First-principles data

HSE06+D3(BJ)//r2SCAN+rVV10 predicts that a single N adatom on bare β-Si3N4(0001) (remark: not checked against measurements; the surface is metastable, as it has a lower form) has an adsorption energy from the free atom (negative if bound) of -3.521 eV.
PBEsol gives a single V adatom on bare α-quartz SiO2(0001), closed by siloxane bridges (remark: the same calculation in r2SCAN+rVV10 missed its lab check on metal adatoms) an adsorption energy from the free atom (negative if bound) of -0.339 eV.
r2SCAN+rVV10 gives an isolated titanium adatom on the (111) surface of copper subjected to 3% tensile biaxial strain (remark: this method missed its lab check on metal adatoms) an adsorption energy from the free atom (negative if bound) of -3.356 eV.
RPBE gives a B adatom on Ni(100) (remark: not checked against measurements) an adsorption energy from the free atom (negative if bound) of -6.526 eV.
PBEsol predicts that a single Zr adatom on Pd(100) (remark: the same calculation in r2SCAN+rVV10 missed its lab check on metal adatoms) has an adsorption energy from the free atom (negative if bound) of -8.865 eV.
HSE06+D3(BJ)//r2SCAN+rVV10 predicts that a single Pb adatom on Si(111), with one Cl on each top Si atom (remark: the same calculation in r2SCAN+rVV10 missed its lab check on metal adatoms; D3's coefficients switch near this geometry) has an adsorption energy from the free atom (negative if bound) of -1.075 eV.
PBEsol gives a single O adatom on Au(100) (remark: not checked against measurements) an adsorption energy from the free atom (negative if bound) of -3.424 eV.
RPBE predicts that a Bi adatom on Rh(111) (remark: the same calculation in r2SCAN+rVV10 missed its lab check on metal adatoms) has an adsorption energy from the free atom (negative if bound) of -3.630 eV.
r2SCAN+rVV10 gives a single Al adatom on Al(111) with Mg in a quarter of its top layer (remark: this method missed its lab check on metal adatoms; the added element's arrangement is assumed) an adsorption energy from the free atom (negative if bound) of -3.137 eV.
PBEsol gives an isolated P adatom on the bare InAs(110) surface (remark: not checked against measurements; the adatom is metastable, as it's lower once it enters or rearranges the surface) an adsorption energy from the free atom (negative if bound) of -2.542 eV.
RPBE gives a V adatom on Pt(111) (remark: the same calculation in r2SCAN+rVV10 missed its lab check on metal adatoms; functionals disagree on its spin) an adsorption energy from the free atom (negative if bound) of -4.967 eV.
PBEsol predicts that a Ti adatom on Ir(100) (remark: the same calculation in r2SCAN+rVV10 missed its lab check on metal adatoms) has an adsorption energy from the free atom (negative if bound) of -7.986 eV.
r2SCAN+rVV10 predicts that an isolated aluminum adatom on the (110) surface of tungsten subjected to 1.5% tensile biaxial strain (remark: this method missed its lab check on metal adatoms) has an adsorption energy from the free atom (negative if bound) of -4.457 eV.
HSE06+D3(BJ)//r2SCAN+rVV10 predicts that a single Na adatom on monolayer WSe2 (remark: the same calculation in r2SCAN+rVV10 missed its lab check on metal adatoms) has an adsorption energy from the free atom (negative if bound) of -0.846 eV.
rev-vdW-DF2 gives a single H adatom on bare W-terminated WC(0001) (remark: not checked against measurements) an adsorption energy from the free atom (negative if bound) of -3.450 eV.
RPBE gives an isolated Ag adatom on 2 ML of pseudomorphic Ag on Mo(110) (remark: the same calculation in r2SCAN+rVV10 missed its lab check on metal adatoms; the added element's arrangement is assumed) an adsorption energy from the free atom (negative if bound) of -1.782 eV.